First-principles data

| formula | space group | case | experiment | theory | remark | formation energy from the elements [eV atom⁻¹] |
|---|---|---|---|---|---|---|
| NpP2 | P4/nmm | - | - | DFT-LDA | - | -0.6 |
| CaNi4O8 | R-3m | - | - | MS0 | doubtful: it includes the strain energy of another functional's geometry | -1.5 |
| LaRuCrSi2 | I-4m2 | - | - | GGA-PBEsol | - | -0.6 |
| Mn6S4SeTe | Cm | - | - | r²SCAN | not the ground state | -0.9 |
| Ni6Ag2Sn4BiSb | P1 | - | - | GGA-PBEsol | - | -0.1 |
| C18H10Te4 | P-1 | - | - | HSE06+D3(BJ) | - | 0.2 |
| CrPt5 | Pm | - | - | r²SCAN | doubtful: it includes the strain energy of another functional's geometry | -0.1 |
| Ni2GeSi | Pmc21 | - | - | WC | doubtful: it includes the strain energy of another functional's geometry | -0.4 |
| ZrRuOsAl | F-43m | - | - | TM | - | -0.5 |
| Sn7S2Se2Te3 | C2/m | - | - | GGA-PBEsol | - | -0.4 |
| AuCu3-type TmIn3 | - | - | - | r²SCAN | - | -0.5 |
| HfTaMo2Ge2 | P4mm | - | - | r²SCAN | - | -0.3 |
| Zr4TaC4 | I4/m | - | - | HSE | doubtful: it includes the strain energy of another functional's geometry | -0.9 |
| Ba3SrO4 | Amm2 | - | - | GGA-PBEsol | - | -2.6 |
| Hg4SeS3 | Cmmm | - | - | vdW-DF-cx | doubtful: it includes the strain energy of another functional's geometry | -0.3 |
| Hf4TeS | Amm2 | - | - | r²SCAN-L | doubtful: it includes the strain energy of another functional's geometry | -0.7 |
| GaSnBi2 | Fm-3m | - | - | HSE | - | 0.2 |
| Li4Co7O16 | P21 | - | - | r²SCAN | - | -1.4 |
| W2N | P-31m | - | W2N (Fm-3m): formation enthalpy = -17 kcal/mol (298 K) | r²SCAN+rVV10 | - | -0.1 |
| Mn4GaTl | Cmmm | - | - | SCAN | doubtful: it includes the strain energy of another functional's geometry | 0.5 |
| ScZnAlSn | Pmmm | - | - | DFT-LDA | - | -0.4 |
| Cs2LuScTe4 | R-3m | - | - | r²SCAN+rVV10+SOC | doubtful: it includes the strain energy of another functional's geometry | -1.5 |
| Bi4Sb2S9 | Cm | - | - | PET-OMat-S+D3(BJ) (machine-learned potential) | - | -0.4 |
| PdAuSb4 | P4/mmm | - | - | r²SCAN | - | 0.0 |
| BaLa2ZnS5 | I4/mcm | - | - | PET-OMat-S (machine-learned potential) | - | -1.9 |
| TiFeSi | P63/mmc | - | - | PET-OMat-S (machine-learned potential) | - | -0.5 |
| BaYSi4 | P6/mmm | - | - | r²SCAN | - | -0.5 |
| Ti2Ni6B | Fm-3m | - | - | GGA-PBEsol | - | -0.4 |
| MnCoPtAl | F-43m | - | - | OFR2 | doubtful: it includes the strain energy of another functional's geometry | -0.6 |
| Li2HgSiSSe3 | P1 | P1 ordering, 50% unlike pairs | - | HSE | - | -0.9 |
| CdZnGeO4 | P2/m | - | - | r²SCAN | - | -1.6 |
| VCoSi | R-3m | - | - | HSE | - | 0.0 |